Simulation summary

Compound, Symmetry, System, Functional, Remark, Result
H-saturated Si(001)-(2×1) surface, -, "reaction GeCl2(g) + H* → GeHCl2* (insertion in a surface bond) at a surface Si atom, in-plane supercell area of 2.36 nm²", r2SCAN+rVV10, -, "change in the cell's outward dipole (at the transition state, from the surface before the step) -0.35 e Å; Hirshfeld charge of the reacting Si atom (at the transition state) 0.07 e; Hirshfeld charge of the reacting H atom (at the transition state) -0.08 e; Hirshfeld charge of the reacting Ge atom (at the transition state) 0.21 e; change in the cell's outward dipole (with the products adsorbed, from the surface before the step) -0.35 e Å"
C14 YOs2, P6_3/mmc, r2SCAN-optimized geometry, HSE06 + Boltzmann transport with a constant mean free path, the same calculation in r2SCAN missed its lab check; a component's sign depends on the scattering that is assumed, ordinary weak-field Hall coefficient at 295 K (negative if electron-like) (field along a) 0.377 ×10⁻¹⁰ m³/C; ordinary weak-field Hall coefficient at 295 K (negative if electron-like) (field along c) -0.748 ×10⁻¹⁰ m³/C; ordinary weak-field Hall coefficient at 295 K (negative if electron-like) (averaged over directions) 0.002 ×10⁻¹⁰ m³/C